Q: What does binary-encounter-Bethe (BEB) theory on G0W0 levels//ωB97X-D3(BJ) give for gaseous Zr(SiH3)(OMe)3 (name: trimethoxo(silyl)zirconium) (remark: not checked against measurements)?
A: The total ionisation cross section σ_ion for 10 eV electrons is 0.416 Å², the total ionisation cross section σ_ion for 12 eV electrons is 1.56 Å², the total ionisation cross section σ_ion for 15 eV electrons is 4.33 Å², the total ionisation cross section σ_ion for 20 eV electrons is 9.73 Å², the total ionisation cross section σ_ion for 30 eV electrons is 17.2 Å² and the total ionisation cross section σ_ion for 50 eV electrons is 23.1 Å².

Q: What does PBEsol ΔSCF on r²SCAN+rVV10 geometries give for a surface Si atom (bonded to Si and 4 Ti, and to In of the adsorbate; level with the adsorbate-free surface's top heavy atom) beside reacted InCl3 (split into In (on Si) and 3 × Cl (on Ti)) on TiSi2(001) (Strukturbericht C54, clean surface) (θ = 0.64 nm⁻²) (remark: its lab check passed, but had no case like this; the thin slab distorts; the surface is metastable, as it has a lower form; other products may be lower)?
A: The Si 2p3/2 BE (vs. E_F, one-point calibration to experiment) is 99.32 eV and the ΔBE(Si 2p3/2) vs. the substrate peak is 0.16 eV.

Task: estimate the r2SCAN result for a free-standing 0.23 nm thick (112) film of tetragonal Al3Hf intermetallic (I4/mmm) (D0₂₂ structure, 1 atomic layer) (remark: the relaxation wasn't fully converged; magnetic here, unlike the bulk, perhaps spuriously; functionals differ widely on its moments).
Answer: largest local magnetic moment on any atom 0.22 Bohr magnetons, minimum atomic magnetic moment m_min (negative when opposite to the largest moment) 0.02 Bohr magnetons and sum of local magnetic moments per 4-atom cell 0.28 Bohr magnetons

Task: estimate the HSE06 result for the In(Ca)–V(Ca) pair in fluorite CaF2 (ground-state configuration along the migration path) (remark: not checked against measurements).
Answer: lowest principal value of the elastic dipole tensor for q = -1, E_F = E_VBM (positive = expansive) 1.8 eV, intermediate principal value of the elastic dipole tensor (positive = expansive) for charge state -1, Fermi level at the VBM 3.6 eV and largest principal value of the elastic dipole tensor in charge state -1 with the Fermi level at the VBM (positive for lattice expansion) 3.6 eV

Q: What does LAK on r²SCAN geometries give for an O atom (bonded to 1 In and 2 Ga at 1.85 to 2.28 Å) in a-In-Ga-O (cation ratio In:Ga = 1:2) (quenched, defect-free, sample ID 3) (remark: such values missed their lab check; a learned potential made the glass)?
A: The C_Q (e²qQ/h) of ¹⁷O is 2.87 MHz.

Q: What does rev-vdW-DF2 give for Rh(100) with adsorbed Rh(CH2CHCH)(CO)2?
A: The net adsorbate charge (Bader partitioning of the electron density) is -0.51 e, the ΔWF on adsorption, 1.16 nm² per adsorbate is -0.03 eV and the highest harmonic vibrational frequency of the adsorbate is 3013 cm^-1.

Q: What does r2SCAN give for cleavage through a sheet of P on N sites in the (10-10) plane of hexagonal gallium nitride (GaN) (P6_3mc) (WZ phase, P coverage of the plane 1.51 nm⁻² = 1 per 4 primitive surface cells, cell charge q = 0, interlayer distance at the cut 1.84 Å, both surfaces Ga–N terminated)?
A: The traction at a rigid opening displacement of 0.25 Å is 31.1 GPa, the traction at a rigid opening displacement of 0.45 Å is 35.5 GPa, the traction at a rigid opening displacement of 0.65 Å is 32.8 GPa, the traction at a rigid opening displacement of 0.9 Å is 26.9 GPa, the traction at a rigid opening displacement of 1.4 Å is 13.8 GPa and the traction at a rigid opening displacement of 2.2 Å is 3.97 GPa.

Q: What does LAK with a full core hole on r²SCAN geometries give for an O atom (of a hydroxyl; neighbours Ga at 1.93 Å (which has 4 O), In at 2.36 Å (6 O), Zn at 2.44 Å (5 O); H at 0.967 Å; 0.97 Å from the defect) at interstitial H (charge +1; as a hydroxyl; nearest metals Ga at 2.5 Å, Zn at 2.7 Å, In at 2.9 Å, Ga at 3.0 Å and In at 3.0 Å) in low-density amorphous structure of InGaZnO4 at 5.24 grams per cubic centimetre (remark: such values missed their lab check; a learned potential made the glass)?
A: The E_onset(with defect) − E_onset(without defect) for the same atom's O K-edge absorption is 1.62 eV and the centre-of-gravity shift of the O K-edge absorption spectrum with respect to the same atom in the defect-free cell is 0.73 eV.

Task: estimate the ωB97M-V/C-PCM//B3LYP-D4 result for HF-assisted hydrolysis of the Si-Br bond of Si(SiH3)3-Br (cluster model of halogen-etched Si) in water (with 3 extra explicit water molecules and 1 M etchant, via an associative route) (remark: this method missed its lab check; the change with temperature is unreliable; another of the molecules may react from a side branch more easily; rough, as its top isn't a saddle).
Answer: log10 of the pseudo-first-order Eyring rate constant per bond in s⁻¹ at 80 °C and 1 mol/L etchant 5.7

Q: What does ωB97M-V/SMD//B3LYP-D4 give for the third transition state in the aqueous cleavage of the Y-O bond of Y(OH)2(H2O)-OSi(OH)3 (a cluster model of a silicate of Y) by H3PO4 (3 further explicit waters, etchant at 1 mol/L, a path on which the metal first binds the new group; at this point: Y-O breaks)?
A: The Y(central)–O(leaving) Wiberg index is 0.13 and the IAO charge on the leaving O is -1.06 e.

Task: estimate the transition-state theory on PBEsol result for a single Sn atom adsorbed on Pd(100) (remark: the same calculation in r2SCAN+rVV10 missed its lab check on barriers; the prefactor is assumed, and may be tenfold off).
Answer: surface exchange rate per path for the adatom at 25 °C 0.0020 s⁻¹, surface exchange rate per path for the adatom at 100 °C 2.2 s⁻¹, surface exchange rate per path for the adatom at 250 °C 6700 s⁻¹ and surface exchange rate per path for the adatom at 400 °C 570000 s⁻¹

Task: estimate the r²SCAN on HSE06 geometries result for Ti on Hf's site next to interstitial N in monoclinic HfO2 (P21/c) (charge 0, spin 1/2, about C1 symmetry, nucleus: Ti with 7 O at 1.94 to 2.54 Å and 1 N at 2.04 Å, part of the defect, 2.04 Å from the atom with the most spin) (remark: transition-metal guests' couplings missed their lab check; this charge is never the stable one; the orbital term is left out, and may be large; in a test radical the isotropic part was over 25% off the all-electron value).
Answer: axial component of the ⁴⁷Ti hyperfine tensor, (A∥ − a_iso)/2 -0.41 MHz

Task: estimate the HSE06 result for interstitial H near the interface of amorphous Al2O3 on ZnO(11-20) (within amorphous Al2O3, 4.2 Å off interface 2, attached to 1 O in charge state q = +1, to 1 Al in charge state q = -1) (remark: one site in one model).
Answer: net spin magnetic moment in charge state +1 0.00 Bohr magnetons, distance from the H atom to its nearest bonded neighbor, O, in the +1 charge state 0.975 Å and q_IAO(H), charge state +1 0.40 e

Q: What does DD-PBE0 on HSE06 geometries give for Au(Al) in corundum (Al2O3) (charge -1, spin 1/2, about C1 symmetry, nucleus: O with 3 Al at 1.82 to 1.96 Å and 1 Au at 2.26 Å, 2.26 Å from the atom with the most spin)?
A: The ¹⁷O A_iso is -56.1 MHz, the axial component of the ¹⁷O hyperfine tensor, (A∥ − A_iso)/2 is -17.5 MHz, the oxygen-17 quadrupole coupling constant (QCC) is 2.15 MHz and the atomic spin population (Voronoi partitioning) is 0.099 electrons.

Q: What does LDA give for wurtzite-type ZnO containing La at 8.33% of cation sites and charge-balancing cation vacancies at 4.17% of cation sites (zero pressure, single Zn42La4O48 SQS realization, uniform (no nucleation or domain walls) switching through the layered hexagonal structure) (remark: the same calculation in r2SCAN+rVV10 missed its lab check; real films switch at far lower fields)?
A: The E_c (intrinsic, max. path slope, forward) is 16.1 MV/cm and the intrinsic E_c from the steepest slope of the path (backward) is 13.7 MV/cm.

Q: What does LC-ωPBE-D3(BJ)/SMD//B3LYP-D4 give for the wet-etch step in which aqueous HF2⁻ breaks the Sn-O bond of the SnO2 cluster model Sn(OH)3-OSn(OH)3 (microsolvated by 2 extra waters, 1 mol/L etchant, metal binds the entering ligand first) (remark: this method missed its lab check; the change with temperature is unreliable; the metal has fewer neighbors than in many solids, so may react far more easily than its film; the metal may hold too few waters; ωB97M-V's barriers on metals are below measured ones; forms with a further bridge, which can be much lower, were left out)?
A: The log10 of the pseudo-first-order Eyring rate constant per bond in s⁻¹ at 80 °C and 1 mol/L etchant is 4.5.

Task: estimate the r2SCAN result for a recoiling C atom in hexagonal SiC (P6_3mc) (4H polytype, PKA on one of the inequivalent sites with 4 Si nearest neighbors, 192-atom supercell at 0 K, recoil along [-1 0.52 0.48 0.73], 45° from the direction to a bonded neighbor, impact parameter 0.9 Å with the Si atom 4.3 Å ahead, single trajectory at a PKA energy of 27.1 eV) (remark: not checked against measurements; run without spin, though a magnetic state lies lower).
Answer: excess energy of the relaxed damaged cell over the undamaged cell 11.72 eV

Q: What does transition-state theory on PBEsol give for one Ti adatom at the triangular-microfaceted B step of the Ru(0001) surface (remark: the same calculation in r2SCAN+rVV10 missed its lab check on barriers)?
A: The Γ_edge per path for hops along the step foot at 25 °C is 8.3e+08 s⁻¹, the Γ_edge per path for hops along the step foot at 100 °C is 4.1e+09 s⁻¹, the Γ_edge per path for hops along the step foot at 250 °C is 2.6e+10 s⁻¹ and the Γ_edge per path for hops along the step foot at 400 °C is 7.1e+10 s⁻¹.

Q: What does r2SCAN give for a Zn atom (neighbours O at 1.83, 1.85 and 1.94 Å; nearest metal Zn at 2.86 Å; 2.7 Å from the defect) at an O vacancy (charge +2; the missing O was bonded to 1 Ga and 3 Zn; nearest metals Zn at 2.3 Å, Zn at 2.4 Å, Zn at 2.7 Å, Ga at 3.0 Å and Ga at 3.5 Å) in a-Ga-Zn-O (cation ratio Ga:Zn = 1:2) (remark: such values missed their lab check; a learned potential made the glass)?
A: The C_Q(⁶⁷Zn) is 58.2 MHz and the EFG tensor asymmetry is 0.37.

Task: estimate the transition-state theory on r²SCAN+rVV10 result for a stepped Ag(100) surface with a single Cr adatom at a close-packed step (remark: this method missed its lab check on barriers).
Answer: Γ_edge per path for hops along the step foot at 25 °C 4e+07 s⁻¹, Γ_edge per path for hops along the step foot at 100 °C 3.9e+08 s⁻¹, Γ_edge per path for hops along the step foot at 250 °C 5.2e+09 s⁻¹ and Γ_edge per path for hops along the step foot at 400 °C 2.2e+10 s⁻¹

Task: estimate the PBEsol on HSE06 geometries result for P on Si's site next to P on Si's site in ZrSiO4 (I41/amd) (charge +1, spin 1/2, about Cs symmetry, nucleus: O with 1 P at 1.55 Å and 2 Zr at 2.24 to 2.33 Å, 4.37 Å from the atom with the most spin, mean of 2 alike) (remark: this charge is never the stable one).
Answer: ¹⁷O A_iso -6.29 MHz, axial component of the ¹⁷O hyperfine tensor, (A∥ − A_iso)/2 -0.16 MHz, oxygen-17 quadrupole coupling constant (QCC) -5.12 MHz and atomic spin population (Voronoi partitioning) 0.002 electrons

Task: estimate the r²SCAN+rVV10 result for a loss peak (mostly the O-H stretch of weakly hydrogen-bonded OH bonded to Si; the lower in wavenumber of 2 such) in the infrared difference spectrum (after less before, reacting groups only, field normal to the surface, 20 cm-1 line width) of the step O-HfI3* + H → O-HfI2* + HI (earlier: HfI4 binds at O-H and loses I as HI) on α-cristobalite SiO2(101) with 4.9 single silanols per nm² (1.6 nm² cell) (remark: not checked against measurements; the product may have lower forms).
Answer: equivalent single-line IR intensity of the bleach (peak-height basis, per cell) 120 km/mol

Task: estimate the r²SCAN+rVV10 result for one He atom in amorphous Na2Si2O5 (at one cell's bottleneck, in a ring of 3 Na, 2 Si and 5 O atoms, centred 1.96 Å from the nearest atom of the undisturbed glass, closest contact He to Na 2.12 Å) (remark: a learned potential made the glass).
Answer: hop distance over the barrier 5.0 Å, largest shift in position of a glass atom from before to after the hop 0.1 Å, diffusion barrier of that individual hop from its less stable site, with coarser settings 0.41 eV and barrier height of that single hop above the lower of its two minima, at coarser numerical settings 0.44 eV

Task: estimate the harmonic transition-state theory on rev-vdW-DF2 result for the reaction Ni(dmap)2* → Ni(CH3N(CH3)CH2C(CH3)O)(dmap)* + H* on Ni(111) (dmap: 1-dimethylamino-2-propoxide) (remark: this method missed its lab check on barriers).
Answer: log10 of the forward rate constant in s⁻¹ at 200 °C 7.4, log10 of the forward rate constant in s⁻¹ at 300 °C 8.6, log10 of the forward rate constant in s⁻¹ at 400 °C 9.5, log10 k_b (s⁻¹ per site, unit coverages) at 300 °C 4.6 and log10 of the probability of reaction per surface impingement from the gas at 300 °C 0.0